First-principles data

MnNiP (P4/nmm, no. 129) | MACE-MPA-0 (machine-learned potential) | formation energy -0.52 eV per atom
TiPt6Sn (P4/mmm) | PET-OMat-S (machine-learned potential) | formation energy -0.64 eV per atom
Ba2AcLaO4I2 (Cm) | PBEsol | formation energy -2.93 eV per atom
AsKLa (Imm2, no. 44) | PBEsol | formation energy -0.54 eV per atom
Na2PS4Tl (I-42m, no. 121) | SevenNet-l3i5 (machine-learned potential) | formation energy -0.73 eV per atom
Na2AgAuS2 (P-6m2) | PBEsol | formation energy -0.55 eV per atom
ScPtNiCu (Pmmm) | PBEsol | formation energy -0.65 eV per atom
Sc2O (P-3m1) | r2SCAN | formation energy -2.12 eV per atom
CoAg2PdIn2 (P3m1) | PET-OMat-S (machine-learned potential) | formation energy -0.03 eV per atom
CdSSeZn (R3m, no. 160) | PET-MAD-S 1.6 (machine-learned potential) | formation energy -0.86 eV per atom
HfMoSe10Ti3 (P3m1, no. 156) | rev-vdW-DF2 | formation energy -1.03 eV per atom
Cu2Se4Sr (I41/a, no. 88) | PET-OMat-S (machine-learned potential) | formation energy -0.59 eV per atom